Simulation summary

HfNb2Mo3N6 [P312]
functional: DFT-PBEsol
remark: without LO-TO splitting
maximum zone-center phonon frequency (no LO-TO splitting): 599 cm-1

orthorhombic B3PAsSb [Imm2]
functional: vdW-DF
remark: without LO-TO splitting
maximum zone-center phonon frequency (no LO-TO splitting): 692 cm-1

tetragonal SnZr2 [I4/mmm]
functional: DFT (r2SCAN)
remark: without LO-TO splitting
maximum zone-center phonon frequency (no LO-TO splitting): 204 cm-1

monoclinic Ca5B3O9F [Cm], uniaxial strain ε = -0.75% along [010]
functional: DFT (r2SCAN)
remark: without LO-TO splitting
maximum zone-center phonon frequency (no LO-TO splitting): 1346 cm-1